Computed values

At the r2SCAN+rVV10 level, I4/mmm In(110) on R-3c MgCO3(10-14) shows a shortest distance across of 2.83 Å and an interface dipole of 0.232 eV.
According to r2SCAN+rVV10, cubic V3Sn(100)/monoclinic ScNbO4(010) has a shortest distance across of 1.88 Å and an interface dipole of 0.00684 eV.
At the r2SCAN+rVV10 level, I41md TaAs(101) on R-3m CsICl2(11-20) shows a shortest distance across of 2.30 Å and an interface dipole of -0.0362 eV.
According to r2SCAN+rVV10, bcc Mo(110)/orthorhombic Sb2S3(100), lattice match 2 has a shortest distance across of 2.37 Å and an interface dipole of -0.137 eV.
At the r2SCAN+rVV10 level, Fm-3m HoAs(100) on Pa-3 ZnSe2(100), fit 2 shows a shortest distance across of 2.43 Å and an interface dipole of -0.512 eV.
According to r2SCAN+rVV10, cubic AuZn(110)/skutterudite CoSb3(110) has a shortest distance across of 2.34 Å.
At the r2SCAN+rVV10 level, body-centered tetragonal In(101)/cubic Ge(100) shows a shortest distance across of 2.73 Å and an interface dipole of -0.414 eV.
According to r2SCAN+rVV10, P4/mmm CoPt(101) on C2/c Y2SiO5(11-1) has a shortest distance across of 1.88 Å and an interface dipole of 1.49 eV.
At the r2SCAN+rVV10 level, tetragonal SrGa4(103)/orthorhombic AlInN2(110) [wurtzite (10-10)] shows a shortest distance across of 1.97 Å and an interface dipole of 0.150 eV.
According to r2SCAN+rVV10, cubic MgPd(100)/monoclinic As2Se3(010), lattice match 2 has a shortest distance across of 2.40 Å and an interface dipole of -0.272 eV.
At the r2SCAN+rVV10 level, cubic TiC(100)/h-YInO3(10-10) shows a shortest distance across of 1.99 Å and an interface dipole of 0.765 eV.
According to r2SCAN+rVV10, Fddd BaAu2P4(001) on C2/m In2Ge2O7(111) has a shortest distance across of 1.60 Å.
According to r2SCAN+rVV10, orthorhombic TiGe2(001)/rhombohedral Ga2O3(0001), lattice match 2 has a shortest distance across of 1.97 Å and an interface dipole of -0.283 eV.
According to r2SCAN+rVV10, cubic TiN(100)/cubic InSb(100) has a shortest distance across of 2.98 Å and an interface dipole of -1.14 eV.
At the r2SCAN+rVV10 level, hexagonal WC(10-10)/orthorhombic LiC(011), lattice match 2 shows a shortest distance across of 2.30 Å and an interface dipole of 1.09 eV.
According to r2SCAN+rVV10, tetragonal MoO2(100)/monoclinic MgV2O6(001) has a shortest distance across of 2.57 Å and an interface dipole of -0.130 eV.